DFT results

Q: What does DFT-PBEsol give for tantalum at the symmetric [1̄11] tilt boundary Σ7 (321) of fcc rhodium (solute coverage 1.23 atoms/nm²) (remark: the same calculation in r2SCAN missed its lab check)?
A: The segregation energy from its most stable site in bulk Rh (negative if bound) (most stable site) is -0.12 eV.

Q: What does DFT-PBEsol give for Si migration along the Ti-terminated Rh(111)/TiN(111) coincidence interface (16:13 coincidence cell, rotation angle 13.9°, TiN strained by -0.4% and -0.4%) (remark: the same calculation in r2SCAN missed its lab check; an idealized interface)?
A: The segregation energy from its most stable site in bulk Rh (negative if bound) is 0.00 eV.